We ran transition-state theory on optB88-vdW//r2SCAN+rVV10 (no better than guessing on published processes) on the initial uptake of (1-ethyl-1,4-cyclohexadiene)(ethylbenzene)ruthenium with no inhibitor on bare Ru(0001) surface relative to amorphous InGaZnO₄ with 6.9 OH nm⁻² (precursor at 10 Pa) (remark: r2SCAN+rVV10 missed its lab check on sticking probabilities; first steps on ideal surfaces, not a film's selectivity; one patch of a glass that a learned potential made; the limits are for a further step that takes 1 s or no time; the slab has a lower form; this approach missed its lab check on selectivity; uptake on InGaZnO4 may be too low; uptake on Ru(0001) may be too high) and found that its lower estimate of log10 of the relative uptake rate, Ru(0001) vs. InGaZnO₄, at T = 150 °C is 0.0, its lower estimate of log10 of the relative uptake rate, Ru(0001) vs. InGaZnO₄, at T = 250 °C is 3.9, its lower estimate of log10 of the relative uptake rate, Ru(0001) vs. InGaZnO₄, at T = 350 °C is 4.3, its upper limit of log10 of the uptake rate on Ru(0001) over that on InGaZnO₄ at 150 °C is 7.4, its upper limit of log10 of the uptake rate on Ru(0001) over that on InGaZnO₄ at 250 °C is 7.5 and its upper limit of log10 of the uptake rate on Ru(0001) over that on InGaZnO₄ at 350 °C is 7.1.